Calculations on substitutional N on the O site in amorphous In-Zn-O (In:Zn = 5:1) (at an O site originally bonded to Zn at 1.87 Å, Zn at 1.91 Å, In at 2.03 Å) with HSE06 (remark: a learned potential made the glass; not checked against measurements, and a related check on crystals missed; a single hole may be bound too weakly; one site in one model) yield a donor ionization energy (+1/0) of 0.14 eV, an E_c − ε(0/-1) of -0.05 eV, an ε(+1/0) − E_v of 1.89 eV and an acceptor ionization energy (0/-1) of 2.08 eV.

Calculations on oxygen vacancy in amorphous In–Ga–Zn–O (In:Ga:Zn = 1:1:4) (mean over samples) with HSE06 (relaxed in HSE06) (remark: a learned potential made the glass; not checked against measurements; the RPA puts such levels lower in energy) yield a thermodynamic (+2/0) level measured downwards from the conduction band minimum, with the site optimized separately for each charge state of -0.12 eV.

Calculations on N on O's site in amorphous Ga2O3 (at an O site originally bonded to Ga at 1.86 Å, Ga at 1.90 Å, Ga at 1.92 Å) with r2SCAN (remark: a learned potential made the glass; not checked against measurements, and a related check on crystals missed; a single hole may be bound too weakly; one site in one model) yield a donor ionization energy (+1/0) of 1.22 eV, an E_c − ε(0/-1) of 1.20 eV, an ε(+1/0) − E_v of 0.90 eV and an acceptor ionization energy (0/-1) of 0.92 eV.

Calculations on self-trapped holes (a peroxide at charge +2) in amorphous In-Ga-Zn oxide (In:Ga:Zn = 4:1:1) (on atoms within a few Å of an O site at the top of the valence band, originally bonded to Zn at 1.92 Å, Zn at 1.92 Å, In at 2.04 Å) with HSE06 (remark: a learned potential made the glass; not checked against measurements, and a related check on crystals missed; one site in one model) yield an E_c − ε(+2/0) of 1.27 eV and an ε(+2/0) − E_v of 1.10 eV.

Calculations on V_O defect in amorphous InGaZnO4 (168-atom sample no. 4) with DD-PBE0 (remark: a learned potential made the glass; not checked against measurements) yield a thermodynamic (+2/0) level measured downwards from the conduction band minimum, with the site optimized separately for each charge state of 0.15 eV.

With DD-PBE0, we obtain for the Cl_O defect in a-In-Ga-Zn-O with a cation ratio of In:Ga:Zn = 2:1:2 (at an O site originally bonded to Zn at 2.03 Å, Zn at 2.08 Å, In at 2.11 Å, In at 2.25 Å) (remark: a learned potential made the glass; not checked against measurements; one site in one model; includes a lasting rearrangement of the glass) an E_c − ε(+1/-1) of -0.52 eV.

With HISS, we obtain for the F_O defect in a-In-Ga-Zn-O with a cation ratio of In:Ga:Zn = 5:1:3 (at an O site originally bonded to Ga at 1.79 Å, Zn at 1.88 Å, In at 2.10 Å) (remark: a learned potential made the glass; not checked against measurements; one site in one model; includes a lasting rearrangement of the glass) an E_c − ε(+1/-1) of -0.92 eV.

With r2SCAN, we obtain for substitutional N on the O site in amorphous Ga-Zn-O (Ga:Zn = 1:5) (at an O site originally bonded to Zn at 1.93 Å, Zn at 1.95 Å, Zn at 1.95 Å, Zn at 2.02 Å) (remark: a learned potential made the glass; not checked against measurements, and a related check on crystals missed; a single hole may be bound too weakly; one site in one model; the holes would rather be in the valence band) a donor ionization energy (+1/0) of 1.49 eV and an ε(+1/0) − E_v of -0.20 eV.

With DD-PBE0, we obtain for the Cl_O defect in a-In-Ga-Zn-O with a cation ratio of In:Ga:Zn = 2:3:1 (at an O site originally bonded to Ga at 1.86 Å, Zn at 2.05 Å, In at 2.10 Å, In at 2.30 Å) (remark: a learned potential made the glass; not checked against measurements; one site in one model; the ion has left its site, so it's more like an interstitial near a neutral vacancy) an E_c − ε(+1/-1) of -0.01 eV.

Calculations on the F_O defect in a-In-Ga-Zn-O with a cation ratio of In:Ga:Zn = 2:1:3 (at an O site originally bonded to Zn at 1.89 Å, In at 2.05 Å, In at 2.12 Å) with r2SCAN (remark: a learned potential made the glass; not checked against measurements; one site in one model; in a larger cell the conduction band may take its electrons; includes a lasting rearrangement of the glass) yield an E_c − ε(+1/-1) of -1.21 eV.

Calculations on the F_O defect in a-In-Ga-Zn-O with a cation ratio of In:Ga:Zn = 10:1:1 (at an O site originally bonded to In at 2.08 Å, Zn at 2.09 Å, In at 2.11 Å, In at 2.52 Å) with HSE06 (remark: a learned potential made the glass; not checked against measurements; one site in one model; may include the glass's own relaxation; the ion has left its site, so it's more like an interstitial near a neutral vacancy) yield an E_c − ε(+1/-1) of -1.03 eV.

With HISS, we obtain for N on O's site in amorphous In-Zn oxide (In:Zn = 1:1) (at an O site originally bonded to Zn at 1.96 Å, In at 2.09 Å, In at 2.14 Å, Zn at 2.22 Å) (remark: a learned potential made the glass; not checked against measurements, and a related check on crystals missed; a single hole may be bound too weakly; one site in one model) an E_c − ε(0/-1) of 0.48 eV and an acceptor ionization energy (0/-1) of 2.47 eV.

With r2SCAN, we obtain for an O vacancy in amorphous In-Ga oxide (In:Ga = 1:5) (180-atom sample no. 4) (remark: a learned potential made the glass; not checked against measurements; the RPA puts such levels lower in energy; corrected for the glass's own relaxation) a thermodynamic (+2/0) level measured downwards from the conduction band minimum, with the site optimized separately for each charge state of -0.04 eV.

Calculations on self-trapped holes (a peroxide at charge +2) in amorphous In-Zn oxide (In:Zn = 1:2) (on atoms within a few Å of an O site at the top of the valence band, originally bonded to Zn at 1.99 Å, In at 2.12 Å, In at 2.41 Å, Zn at 2.49 Å) with HSE06 (relaxed in HSE06) (remark: a learned potential made the glass; not checked against measurements, and a related check on crystals missed; one site in one model) yield an E_c − ε(+2/0) of 1.32 eV and an ε(+2/0) − E_v of 0.70 eV.

Calculations on substitutional F on the O site in amorphous In-Zn-O (In:Zn = 1:3) (at an O site originally bonded to Zn at 1.99 Å, Zn at 2.02 Å, In at 2.13 Å, In at 2.30 Å) with HSE06 (remark: a learned potential made the glass; not checked against measurements; one site in one model) yield an E_c − ε(+1/-1) of -0.74 eV.

With r2SCAN, we obtain for interstitial H in amorphous In-Ga-Zn oxide (In:Ga:Zn = 2:2:1) (168-atom sample no. 5) (remark: a learned potential made the glass; not checked against measurements; the RPA puts such levels lower in energy) a charge transition level ε(+1/-1) below the CBM using the lowest-energy site of each charge state (-1 state restricted to the hydride) of -0.98 eV.

Calculations on O interstitial in 3:1:2 (In:Ga:Zn) amorphous In-Ga-Zn oxide (at a site where it rests at charge 0 as a peroxide ion, with O bonded to In at 2.15 Å, In at 2.17 Å, and O bonded to Zn at 2.00 Å, In at 2.26 Å) with HISS (remark: a learned potential made the glass; not checked against measurements, and a related check on crystals missed; one site in one model) yield an E_c − ε(0/-2) of 1.39 eV and an ε(0/-2) − E_v of 1.73 eV.

With HSE06, we obtain for substitutional N on the O site in amorphous In-Zn-O (In:Zn = 1:5) (at an O site originally bonded to Zn at 1.94 Å, In at 2.09 Å, In at 2.25 Å) (remark: a learned potential made the glass; not checked against measurements, and a related check on crystals missed; the RPA puts such levels lower in energy; one site in one model; may include the glass's own relaxation) an E_c − ε(+1/-1) of 0.30 eV.

Calculations on substitutional N on the O site in amorphous In-Ga-O (In:Ga = 1:1) (at an O site originally bonded to Ga at 1.82 Å, Ga at 2.01 Å, In at 2.16 Å, In at 2.20 Å) with HISS (remark: a learned potential made the glass; not checked against measurements, and a related check on crystals missed; one site in one model; includes a lasting rearrangement of the glass) yield an E_c − ε(+1/-1) of 0.45 eV and an ε(+1/-1) − E_v of 3.11 eV.

With HSE06 (relaxed in HSE06), we obtain for the F_O defect in a-In-Ga-Zn-O with a cation ratio of In:Ga:Zn = 4:2:3 (at an O site originally bonded to In at 2.09 Å, In at 2.19 Å, In at 2.24 Å, In at 2.28 Å) (remark: a learned potential made the glass; not checked against measurements; one site in one model) an E_c − ε(+1/-1) of -0.65 eV.

Calculations on substitutional Cl on the O site in amorphous In-Zn-O (In:Zn = 2:1) (at an O site originally bonded to In at 2.11 Å, In at 2.14 Å, In at 2.16 Å, Zn at 2.39 Å) with DD-PBE0 (remark: a learned potential made the glass; not checked against measurements; one site in one model; includes a lasting rearrangement of the glass) yield an E_c − ε(+1/-1) of -0.44 eV.

With HSE06, we obtain for self-trapped holes (a peroxide at charge +2) in amorphous In-Ga-Zn oxide (In:Ga:Zn = 1:1:2) (on atoms within a few Å of an O site at the top of the valence band, originally bonded to Ga at 1.82 Å, Zn at 1.90 Å, Zn at 2.03 Å, Zn at 2.22 Å) (remark: a learned potential made the glass; not checked against measurements, and a related check on crystals missed; one site in one model) an E_c − ε(+2/0) of 1.79 eV and an ε(+2/0) − E_v of 0.68 eV.

With DD-PBE0, we obtain for substitutional F on the O site in amorphous Ga-Zn-O (Ga:Zn = 5:1) (at an O site originally bonded to Ga at 1.84 Å, Ga at 1.92 Å, Ga at 1.96 Å) (remark: a learned potential made the glass; not checked against measurements; one site in one model) an E_c − ε(+1/-1) of 0.05 eV.

With HISS, we obtain for an interstitial O2 molecule in amorphous In2O3 (at a site beside a void where it rests at charge 0 as a triplet O2 molecule, with O bonded to no metal, and O bonded to no metal) (remark: a learned potential made the glass; not checked against measurements, and a related check on crystals missed; one site in one model; includes a lasting rearrangement of the glass) an E_c − ε(0/-2) of 0.24 eV and an E_c − ε(-1/-2) of 0.41 eV.